Compound, Symmetry, Case, Theory, Remark, Work function [eV]
VCsSSe2, #2, "(010) facet, t_film = 13.1 Å", PBEsol, -, 3.34
Ca5Ag4Zn, -, "(101) film, about 7 Å thick ({510} on the underlying cubic axes), with Li for the outermost Ag", PBEsol, -, 2.86
AgIrLa2, #166, "(11-20) facet, t_film = 6.3 Å", r2SCAN, -, 2.98
Au4VHf, #123, "(101) facet, t_film = 6.4 Å", PBEsol, -, 4.78
Sn2Cu, #225, "(111) facet, t_film = 7.4 Å", HSEsol, doubtful, 4.23
MnCoAlB2, Amm2, "(010) surface, 10.1 Å film", HSE06, -, 4.86
AuPtCa2, #123, "(110) facet, t_film = 9.9 Å", HSE06, -, 2.85
RaMnSbF, P4/nmm, "(100) surface, 9.0 Å film", HSE06, not the ground state; doubtful, 2.46
Cu6PdPt5, #10, "(001) facet, t_film = 19.5 Å", LDA, -, 5.71
Au4MnHf, #123, "(101) facet, t_film = 9.6 Å", PBEsol, -, 4.87
Zn2IrY3Mg3, #189, "(10-10) facet, t_film = 6.2 Å", optB88-vdW, -, 3.14
Bi4Pt2Rh, #12, "(001) facet, t_film = 6.1 Å", r2SCAN+D3(BJ)-ATM, -, 4.02